r2SCAN's harmonic phonons gives rhombohedral tetraaluminium tricarbide [R-3m] a fixed-lattice zero-point renormalisation (ZPR) of the bandgap using r2SCAN phonons of -247 meV and an electron–phonon band gap shift at 300 K from r2SCAN phonons, excluding thermal expansion of -302 meV.

r2SCAN's harmonic phonons predicts that AgAl3As2Se2 [P-4m2] has a fixed-lattice zero-point renormalisation (ZPR) of the bandgap using r2SCAN phonons of -64 meV and an electron–phonon band gap shift at 300 K from r2SCAN phonons, excluding thermal expansion of -105 meV.